Calculated properties

β-magnesium pyrovanadate, (001) plane strained biaxially by +3%, remaining dimensions unchanged | r²SCAN+D3(BJ) | calculated smallest direct gap 3.440 eV
La2Al2Pb3Ge in P3m1, uniaxially strained by -1.6% along [11-20] | WC | calculated band gap 0.00 eV
LaCu2BiO2Te2 in Cm | r²SCAN | me* 0.26 m0
Ta4WSe10 in R3m | r²SCAN+rVV10 | electronic density of states near the Fermi level (within about 0.4 eV) 0.516 states/eV per atom
Na2SrCdSb2 in P-4m2 | HSE06 | E_f -0.57 eV/atom
Ni2InBi in P4mm | LDA | calculated band gap 0.00 eV
Hf3Fe4Sn in R-3m, at the lattice parameters of Hf3Fe4Al | vdW-DF2 (remark: doubtful: the gap is so narrow that the bands may be crossed or inverted) | calculated smallest direct gap 0.141 eV
CaTiP2O8 in C2/m, (100)-plane biaxial strain: +2.4% | HSE06 | photon energy at which the absorption coefficient reaches 10 μm⁻¹ 4.651 eV | reflectance at 589 nm 8.485 % | real refractive index (589 nm) 1.822 | 589 nm extinction coefficient 0.000 | real refractive index (193 nm) 1.887 | 193 nm extinction coefficient 0.416
Sr2MgH6 in P-3m1, uniaxially strained by -1% along [11-20] | HSE06 | calculated smallest direct gap 4.161 eV | E(ε) − E(0) 0.391 meV atom⁻¹ | uniaxial stress (+ tensile, − compressive) -0.933 GPa
Li3AgI4 in Amm2 | PBEsol+D3(BJ) (remark: doubtful: it includes the strain energy of another functional's geometry) | energy per atom referenced to the I-42m atomic arrangement 0.108 meV atom⁻¹
CoPd5 in R32, (0001)-plane biaxial strain: -3% | MEAM (force field) | V/N 13.5 Å³ per atom
C5N4 in R3c, pressurized to 3 GPa | rev-vdW-DF2 | me* 1.66 m0